* RbLiBeH$_4$ (P2$_1$/m): r²SCAN field gradient Vzz (Rb) 2.93 ×10²¹ V/m², field gradient's asymmetry (Rb) 0.46, quadrupole coupling size (Rb) 9.46 MHz, highest NQR line (Rb) 4.90 MHz, field gradient Vzz (Li) -0.093 ×10²¹ V/m², field gradient's asymmetry (Li) 0.60
* Fe$_2$AlSi (P4/mmm): r²SCAN plasma frequency 5.11 eV, rms Fermi velocity 4.07 ×10⁵ m/s, resistivity times mean free path 8.95 ×10⁻¹⁶ Ω m², lowest plasma frequency 4.73 eV, highest plasma frequency 5.29 eV, resistivity times mean free path along best axis 8.50 ×10⁻¹⁶ Ω m²
* YNi$_4$Sn$_{12}$ (Im$\bar{3}$): r²SCAN elastic constant (C11) 144 GPa, elastic constant (C12) 49.3 GPa, elastic constant (C44) 20.6 GPa
* Mn$_2$Fe$_2$IrPtAl$_2$ (P$\bar{4}$m2): r²SCAN quadrupole coupling size (Al) 2.02 MHz, highest NQR line (Al) 0.568 MHz